## trigonal ordered Si0.5Ge0.25Sn0.25 [P3m1, No. 156], neutral silicon-on-germanium antisite defect, 36-atom cell, from the pure elements
DFT-PBE results
defect formation enthalpy ΔH_f: 0.12 eV

## monoclinic gallium aluminum sulfide (GaAlS3) [Cc, No. 9], (010)-oriented surface, 12.8 Å film
PW91 results
computed minimum direct band gap: 2.144 eV

## hexagonal WSi2 [P6222], (11-20) surface, 9.9 Å film
DFT-PBEsol results
avg. NN distance r_NN: 2.523 Å
slab thickness between the outermost nuclei: 9.361 Å
minimum atomic pair distance r_min: 2.456 Å

## rhombohedral sodium bismuth titanium oxide (NaBiTi2O6) [R3, No. 146], neutral sodium-on-titanium antisite defect (6-fold site), 30-atom cell
DFT (LDA) results
total spin moment m_s of the cell: 0.993 Bohr magnetons
highest spin magnetic moment among all atomic sites: 0.342 Bohr magnetons